Simulation summary

Task: estimate the HSE06 (partly with r²SCAN force constants) + T-matrix and Boltzmann transport result for substitutional Co on the Si site (CoSi) in zinc-blende Ge0.5Si0.5 (ordered model, charge q = 0, spin moment 1 μB per defect, n_def = 1×10²⁰ cm⁻³) (remark: the same calculation in r2SCAN missed its lab check; leaves out scattering by the defect's spin or reorientation; rough, as its electronic state depends on the k-points; the real, disordered material conducts heat much less well).
Answer: phonon heat conductivity at a temperature of 200 K 40.7 W/(m K), phonon heat conductivity at a temperature of 400 K 26.5 W/(m K) and phonon heat conductivity at a temperature of 600 K 21.2 W/(m K)